Hf on Y's site next to N on O's site in cubic Y2O3 in Ia-3 (charge -1, spin 1/2, on the Y site with 6 O at a mean 2.28 Å, about C1 symmetry, nucleus: Y with 6 O at 2.24 to 2.38 Å, 3.81 Å from the atom with the most spin) was studied in DD-PBE0 on HSE06 geometries (remark: hardly checked against measurements for such a metal; the orbital term is left out, and may be large; the isotropic part lacks core polarization), where its isotropic ⁸⁹Y hyperfine coupling a equals -21.6 MHz and its axial ⁸⁹Y hyperfine coupling b (A∥ = a + 2b) equals -2.64 MHz.